Computed values

Task: estimate the r²SCAN+rVV10 result for NiAs-type NiTe in P63/mmc.
Answer: spin polarization of the current (negative for minority spin) 0.0 %, RMS Fermi velocity vF,rms 5.26 10⁵ m/s, minimum plasma energy ħω_p over all directions 5.16 eV, ρλ 9.4 10⁻¹⁶ Ω m², ρ0λ along the optimal transport axis 7.3 10⁻¹⁶ Ω m² and product of bulk resistivity and mean free path along the least favourable axis 10.9 10⁻¹⁶ Ω m²

Task: estimate the r2SCAN result for Ge3Ra5 in I4/mcm, No. 140.
Answer: spin polarization of the current (negative for minority spin) 0.0 %, minimum plasma energy ħω_p over all directions 1.18 eV, maximum directional plasma frequency ωp,max 1.90 eV, ρλ 72.9 10⁻¹⁶ Ω m², ρ0λ along the optimal transport axis 60.0 10⁻¹⁶ Ω m² and product of bulk resistivity and mean free path along the least favourable axis 128.1 10⁻¹⁶ Ω m²